First-principles data

Within LAK on r2SCAN geometries, an O atom (neighbours Ga at 1.84 Å (which has 4 O), Zn at 1.87 Å (4 O), Zn at 1.94 Å (5 O); 2.57 Å from the defect) at interstitial H (charge 0; as H on metal; nearest metals Zn at 2.0 Å, Ga at 2.5 Å, Zn at 2.6 Å, Ga at 2.8 Å and Ga at 3.2 Å) in amorphous InGaZnO4 (remark: a learned potential made the glass; the structure isn't a minimum in HSE06; this form is never the stable one in HSE06) is found to have a ¹⁷O isotropic hyperfine coupling constant of -19.8 MHz, a principal ¹⁷O HFCC (smallest in magnitude) of -10.1 MHz, a ¹⁷O hyperfine principal value (intermediate in magnitude) of -10.3 MHz and a largest-magnitude principal value of the ¹⁷O hyperfine tensor of -39.0 MHz.
An O atom (neighbours Ga at 1.87 Å (which has 4 O), Ga at 1.89 Å (4 O), Ga at 2.14 Å (5 O); 2.82 Å from the defect) at an O vacancy (charge +1; the missing O was bonded to 3 Ga; nearest metals Ga at 1.7 Å, Ga at 2.0 Å, Ga at 2.3 Å, Ga at 3.1 Å and Ga at 3.6 Å) in am-Ga₂O₃ was studied in LAK on r2SCAN geometries (remark: not checked against measurements; a learned potential made the glass; this form is never the stable one in HSE06), where its ¹⁷O isotropic hyperfine coupling constant equals -72.1 MHz, its principal ¹⁷O HFCC (smallest in magnitude) equals -60.7 MHz, its ¹⁷O hyperfine principal value (intermediate in magnitude) equals -61.6 MHz and its largest-magnitude principal value of the ¹⁷O hyperfine tensor equals -94.0 MHz.
An O atom (neighbours Zn at 1.95 Å (which has 5 O), Zn at 1.98 Å (4 O), In at 2.13 Å (4 O), Zn at 2.13 Å (4 O); 3.34 Å from the defect) at an O vacancy (charge +1; the missing O was bonded to 2 In and 2 Zn; nearest metals Zn at 1.9 Å, In at 2.0 Å, In at 2.5 Å, Zn at 3.0 Å and Ga at 3.4 Å) in In-Ga-Zn oxide (amorphous, 1:1:2 metal atomic ratio) was studied in HSE06 on r2SCAN geometries (remark: not checked against measurements; a learned potential made the glass; this form is never the stable one in HSE06), where its ¹⁷O isotropic hyperfine coupling constant equals -49.6 MHz, its principal ¹⁷O HFCC (smallest in magnitude) equals -36.6 MHz, its ¹⁷O hyperfine principal value (intermediate in magnitude) equals -36.8 MHz and its largest-magnitude principal value of the ¹⁷O hyperfine tensor equals -75.4 MHz.
An O atom (neighbours Ga at 1.82 Å (which has 4 O), Ga at 1.83 Å (3 O), Zn at 2.19 Å (4 O); 1.87 Å from the defect) at an O vacancy holding one H (charge 0; as H on metal; the missing O was bonded to 1 Ga and 2 Zn; nearest metals Zn at 1.5 Å, Zn at 2.1 Å, Ga at 2.7 Å, Ga at 3.0 Å and Ga at 3.4 Å) in amorphous Ga-Zn-O with Ga:Zn = 1:1 was studied in r2SCAN (remark: not checked against measurements; a learned potential made the glass; this form is never the stable one in HSE06), where its ¹⁷O isotropic hyperfine coupling constant equals -40.2 MHz, its principal ¹⁷O HFCC (smallest in magnitude) equals -27.2 MHz, its ¹⁷O hyperfine principal value (intermediate in magnitude) equals -27.6 MHz and its largest-magnitude principal value of the ¹⁷O hyperfine tensor equals -65.9 MHz.